Computed values

According to evGW@r²SCAN, ordered Ga0.75Al0.25Sb0.25As0.75 (Amm2) has a calculated band gap of 0.86 eV.
According to rMS-RPBEl, Ba2Ni3 (P-3m1) has a calculated band gap of 0.00 eV.
According to PBEsol, Li8Po3Te (Pm-3m) has a calculated band gap of 1.98 eV.
At the HSE06 level, KMgPCl6 (P312) ((10-10) plane strained biaxially by +3.6%, remaining dimensions unchanged) shows a calculated band gap of 4.16 eV.